First-principles data

1. InGaZnO₄ quenched into the amorphous state at 3 K ps⁻¹, O atom (bonded to 1 In and 2 Ga; 3.19 Å from the defect) at an O vacancy holding one H (charge -1; as H on metal; the missing O was bonded to 1 Ga and 2 Zn; nearest metals Ga at 1.8 Å, Zn at 2.0 Å, Zn at 2.7 Å, Ga at 3.0 Å and Ga at 3.3 Å): r2SCAN (remark: not checked against measurements; a learned potential made the glass; metals trap two of the electrons, and in HSE06 such forms are almost never as stable as charge +1; includes a lasting rearrangement of the glass; without the cell's charged background, about 0.2 eV higher per unit of positive charge; with the core hole its sign may differ) initial-state O 1s binding-energy shift (relative to its element's mean in the defect-free film) 0.06 eV, initial-state O 1s binding-energy shift (relative to the same atom without the defect) -0.22 eV